a free-standing (10-10) film of 3 cation layers cut from α (corundum, R-3c) Ga2O3, indexed on a 5.0 × 5.0 × 13.4 Å cell, bare by r²SCAN+rVV10 (remark: not checked against measurements; the film left that phase as it relaxed, and what it became depends on the search) -> average cation Bader charge in cation layer 1 (counted from the surface with the higher vacuum level) 1.89 e, average cation Bader charge in cation layer 2 (counted from the surface with the higher vacuum level) 1.90 e, average cation Bader charge in cation layer 3 (counted from the surface with the higher vacuum level) 1.86 e
free-standing (101)-cut membrane of rutile-structured GeO2 (P42/mnm) comprising 6 cationic layers, 2×1 cell, with 1 × (O replaced by 2 Cl) on each face per 46 Å² cell by r²SCAN+rVV10 (remark: not checked against measurements) -> average cation Bader charge in cation layer 1 (counted from the surface with the higher vacuum level) 2.42 e, average cation Bader charge in cation layer 2 (counted from the surface with the higher vacuum level) 2.58 e, average cation Bader charge in cation layer 3 (counted from the surface with the higher vacuum level) 2.59 e, average cation Bader charge in cation layer 4 (counted from the surface with the higher vacuum level) 2.59 e, average cation Bader charge in cation layer 5 (counted from the surface with the higher vacuum level) 2.58 e, average cation Bader charge in cation layer 6 (counted from the surface with the higher vacuum level) 2.42 e